DFT results

the BFCl + F⁺ + 2e⁻ channel in the electron ionization of gas-phase BF2Cl was studied in ωB97M-V//ωB97X-D3(BJ) (remark: not checked against measurements), where its thermochemical threshold energy at 0 K equals 24.71 eV.

The reaction SiHCl(g) → SiHCl* (addition to dangling bonds; the Si atom bridges the two sites) at two neighbouring rebonded atoms at a step's foot (bare Si and bare Si) on otherwise H-covered Si(001)-2×1 with rebonded SB steps (4.73 nm² cell) was studied in HSE06-D3(BJ)//r2SCAN+rVV10 (remark: not checked against measurements), where its reaction energy (from the separated reactants to the product) equals -3.83 eV.

Within transition-state theory on rev-vdW-DF2//r2SCAN+rVV10, the reaction Te (adatom) + As (top layer) → Te (top layer) + As (adatom) (an adatom's exchange into the top layer) on bare InAs(110) (1.57 nm² slab cell) (remark: not checked against measurements; a lower path may exist) is found to have a log10 of the rate constant of crossing the barrier in s⁻¹ (400 °C) of 4.6, a log10 of the rate constant of crossing the barrier in s⁻¹ (550 °C) of 6.0 and a log10 of the rate constant of crossing the barrier in s⁻¹ (700 °C) of 7.0.

Within r2SCAN+rVV10, the reaction O-[C3H9Si]* + Ru(acac)3 → O-Ru(acac)2* + [C3H9Si]acac (Ru(acac)3 = tris(acetylacetonato)ruthenium) at a full inhibitor layer of (dimethylamino)trimethylsilane (bound by SiMe3(NMe2) + H* → SiC3H9* + C2H7N; 2.8 per nm²) on amorphous SiO2 with 4.1 OH per nm² (1.45 nm² cell) (remark: not checked against measurements; from a constrained structure, not a true saddle; one patch of a glass that a learned potential made; the slab has a lower form) is found to have a transition-state energy (relative to the separated reactants) of 3.22 eV.

the reaction Cu(cyclo[CCHCHCHCH])* → Cu* + cyclo[CCHCHCHCH]* on Al-terminated θ-CuAl2(001) was studied in RPBE//rev-vdW-DF2 (remark: the saddle has no imaginary mode on a rigid slab; the surface itself rearranges), where its activation barrier from the adsorbed reactant equals 0.15 eV.

A Ga atom (neighbours O at 1.85, 1.91, 1.96 and 2.06 Å; H at 1.67 Å; nearest metal Zn at 3.05 Å; 1.67 Å from the defect) at interstitial H (charge -1; as H on metal; nearest metals Ga at 1.7 Å, In at 2.3 Å, Ga at 2.5 Å, Ga at 2.6 Å and Zn at 3.1 Å) in a-InGaZnO4 model prepared by cooling at 270 K/ps was studied in DFT (r2SCAN) (remark: such values missed their lab check; a learned potential made the glass; usually not the lowest form at this charge; the sign means little, as η is near 1), where its quadrupole coupling C_Q of ⁷¹Ga equals 11.2 MHz and its field-gradient asymmetry η equals 0.95.

Within r2SCAN+rVV10 on r2SCAN geometries, an added Li atom in a-TiO2 (total charge +1, EF halfway between the band edges, sample mean over cells with the metal at each cell's lowest-energy site) (remark: not checked against measurements; a learned potential made the glass) is found to have a solution energy (against bulk Li) of -3.86 eV and a solution energy (against a free Li atom) of -5.48 eV.

the gas-phase dissociative electron attachment e⁻ + SiH3(OEt) → SiH2(OEt) + H⁻ was studied in CCSD(T)//ωB97X-D3(BJ) (remark: not checked against measurements), where its thermochemical threshold energy at 0 K equals 3.22 eV.

Within harmonic transition-state theory on r2SCAN+rVV10//rev-vdW-DF2, the reaction AlH2(dmap)* → AlH2* + dmap* on Al/Ni-terminated NiAl(110) (dmap: 1-dimethylamino-2-propoxide) (remark: the same calculation in rev-vdW-DF2 missed its lab check on barriers; only an estimate, as no saddle converged) is found to have a log10 of the forward rate constant in s⁻¹ (200 °C) of -3.5, a log10 of the forward rate constant in s⁻¹ (300 °C) of -0.6, a log10 of the forward rate constant in s⁻¹ (400 °C) of 1.5, a log10 of the backward rate constant in s⁻¹ (300 °C, per site at unit coverages) of 6.0 and a log10 of the reaction probability per collision from the gas (300 °C) of 0.0.

Within RPBE//rev-vdW-DF2, PF3* → PF2* + F* on Al/Rh-terminated RhAl(110) is found to have an activation barrier from the adsorbed reactant of 1.02 eV and an energy of the transition state relative to the gas-phase reactant of -0.17 eV.

Within rev-vdW-DF2, a single substitutional Br impurity in the surface plane of Ru(10-10) (Br shifts off the site during geometry optimization) (remark: metastable, as the impurity lies lower away from the site) is found to have a height of Br above the clean surface's top atoms of 1.53 Å, a displacement of Br from the lattice site of 2.03 Å, a distance from Br to the nearest Ru of 2.48 Å, a Bader charge of Br of -0.33 e and a largest displacement of a host atom of 0.13 Å.

Within RPBE//rev-vdW-DF2, the surface reaction CH3CHCH* → CH2CHCH* + H* on the Si-terminated IrSi(011) surface (axes b < a < c) (remark: not checked against measurements) is found to have a reaction energy (each species adsorbed separately) of -0.04 eV.

the gas-phase dissociation Si(tBu)Cl3 → Si(tBu)Cl2 + Cl was studied in B2GP-PLYP-D3(BJ)//ωB97X-D3(BJ) (remark: not checked against measurements), where its bond dissociation energy at 0 K equals 4.74 eV.

Within DD-PBE0 on HSE06 geometries, a gallium–phosphorus divacancy in cubic gallium phosphide (charge +2, spin 1, about Cs symmetry, nucleus: P with 3 Ga at 2.35 to 2.36 Å, 3.67 Å from the atom with the most spin, mean of 2 alike) (remark: the isotropic part lacks core polarization) is found to have an isotropic ³¹P hyperfine coupling a of 217 MHz and an axial ³¹P hyperfine coupling b (A∥ = a + 2b) of 63.7 MHz.

the VO(OH) + O⁺ + 2e⁻ channel in the electron ionization of gas-phase VO2(OH) was studied in B2GP-PLYP-D3(BJ)//ωB97X-D3(BJ) (remark: not checked against measurements), where its thermochemical threshold energy at 0 K equals 19.97 eV.

H3O⁺-assisted hydrolysis of Si(CH3)2(OH)–OSi(OH)3 (a cluster mimicking low-k organosilica) at the Si–O bond in water (3 added explicit waters, c(etchant) = 1 mol/L, along the associative path) was studied in r2SCAN-D4/SMD//B3LYP-D4 (remark: this method missed its lab check; in ωB97M-V/SMD it lies below a neighboring minimum, so is no barrier from that side; probably too high, as the hydronium must stay beside the bond), where its Gibbs energy of the first transition state relative to the separated reactants (Si-O forms and H transfer, 25 °C) equals 82.9 kJ/mol.